crystal  space group  functional  electron effective mass [m_0]
KIrS2  P-3m1  LDA (VWN)  0.41